Computed values

titanium mercury boride (Ti5HgB8) (#166) by r²SCAN -> resistivity at 300 K of a square wire 8 nm wide in r2SCAN 30.2 μΩ cm